Relaxed structures from a DFT study of the reaction MoO2I2* → MoOI2* + O* on Mo(321) precovered with 12.6 NH per nm²

They can include metastable forms and reference structures, such as a clean host or a free molecule. Learned potentials proposed many of the starting structures, and made any amorphous part.

A slab (H14Mo66N14), relaxed in rev-vdW-DF2 with the first 30 atoms held:
94
Lattice="9.9571 0 0 -1.9914 11.1768 0 0 0 25" pbc="T T F"
Mo 0 0 6
Mo 7.966 1.863 6
Mo 5.974 3.726 6
Mo 3.983 5.588 6
Mo 1.991 7.451 6
Mo 0 9.314 6
Mo 2.987 0.532 6.841
Mo 0.996 2.395 6.841
Mo 8.961 4.258 6.841
Mo 6.97 6.121 6.841
Mo 4.978 7.983 6.841
Mo 2.987 9.846 6.841
Mo 5.974 1.065 7.683
Mo 3.983 2.927 7.683
Mo 1.991 4.79 7.683
Mo 0 6.653 7.683
Mo 7.966 8.516 7.683
Mo 5.974 10.379 7.683
Mo 8.961 1.597 8.525
Mo 6.97 3.46 8.525
Mo 4.978 5.322 8.525
Mo 2.987 7.185 8.525
Mo 0.996 9.048 8.525
Mo -0.996 10.911 8.525
Mo 3.983 0.266 9.366
Mo 1.991 2.129 9.366
Mo 0 3.992 9.366
Mo 7.966 5.854 9.366
Mo 5.974 7.717 9.366
Mo 3.983 9.58 9.366
Mo 6.972 0.812 10.163
Mo 4.988 2.676 10.206
Mo 2.984 4.529 10.198
Mo 0.979 6.391 10.195
Mo -1.018 8.264 10.202
Mo 6.953 10.132 10.202
Mo 0.001 1.31 11.048
Mo 7.979 3.207 11.033
Mo 1.973 8.761 11.05
Mo -0.009 10.622 11.046
Mo 5.975 5.071 11.051
Mo 3.975 6.919 11.061
Mo 3.002 1.869 11.919
Mo 1.008 3.738 11.915
Mo -0.997 5.625 11.924
Mo 6.966 7.487 11.944
Mo 4.983 9.352 11.885
Mo 2.985 11.175 11.858
Mo 6.118 2.319 12.713
Mo 8.014 0.604 12.789
Mo 4.102 4.23 12.77
Mo 2.081 6.066 12.808
Mo 0.053 7.934 12.834
Mo 8.022 9.812 12.828
Mo 0.944 1.128 13.615
Mo 9.019 3.042 13.576
Mo 6.974 4.843 13.622
Mo 4.958 6.761 13.637
Mo 2.937 8.6 13.645
Mo 0.928 10.466 13.634
Mo 3.729 11.039 14.22
Mo 3.769 1.843 14.348
N 5.269 3.353 14.303
N 3.328 5.36 14.29
N 1.348 7.271 14.295
N -0.653 9.161 14.316
N 7.201 10.995 14.316
Mo 1.783 3.68 14.487
Mo 5.73 9.312 14.496
Mo -0.22 5.563 14.614
Mo 7.72 7.434 14.62
N 2.343 0.601 15.097
N 0.326 2.378 15.081
N 8.284 4.183 15.083
N 6.26 6.073 15.096
N 4.263 7.992 15.112
N 2.286 9.887 15.12
H 5.411 3.66 15.276
H 3.288 5.503 15.309
H 1.325 7.317 15.323
H -0.703 9.204 15.345
H 7.349 11.094 15.329
N 1.089 4.81 15.962
N -1.02 6.724 15.992
N 6.866 8.677 15.989
H 2.103 0.444 16.082
H 0.033 2.24 16.054
H 8.058 3.932 16.053
H 6.034 5.878 16.079
H 4.062 7.783 16.097
H 2.044 9.724 16.104
H 0.811 4.528 16.91
H 6.566 8.394 16.929
H -1.015 6.73 17.018
